Task: estimate the PBE result for a neutral vacancy on the Al sublattice in AlGaAsSb [R3m] (28-atom cell, from the pure elements) (remark: doubtful: it includes the strain energy of another functional's geometry).
Answer: formation energy E_f 2.44 eV

Task: estimate the MACE-MPA-0 (machine-learned potential) result for Hg₇K₂ [P3̄m1].
Answer: V/N 32.2 A^3/atom

Q: What does LDA give for the (100) surface of Li9Al4 [P-1] (8.7 Å film)?
A: The work function φ is 3.24 eV.

Task: estimate the MACE-MPA-0 (machine-learned potential) result for neutral Al on the Bi site (site 2 of 2) in AlBi₂ScO₆ [R3] (30-atom cell, from the pure elements).
Answer: formation energy E_f -2.06 eV